Calculated properties

RPA@PBEsol//r2SCAN+rVV10 predicts that NH3 on α-cristobalite SiO2(101) with 4.9 F/nm² (molecular adsorbate, areal density 0.61 nm⁻²) (remark: not checked against measurements) has an adsorption energy, negative when adsorption is favourable of -0.24 eV. RPBE-D3//r2SCAN+rVV10 gives NH3 adsorbed on fluorinated α-Al2O3(0001), with 5.1 terminal F and 5.1 bridging F per nm² (coverage 0.73 per nm², intact) (remark: not checked against measurements; a bond of the surface opens) an adsorption energy, negative when adsorption is favourable of -1.44 eV.